## Pt(CH3)3Cp adsorbed on Si-terminated PtSi(011) (axes b < a < c) precovered with 3.8 N(CH3)2 per nm², periodic surface cell of 1.58 square nanometres
rev-vdW-DF2 results
longest Pt-C bond length within the adsorbate: 2.35 Å
longest C-C bond length within the adsorbate: 1.44 Å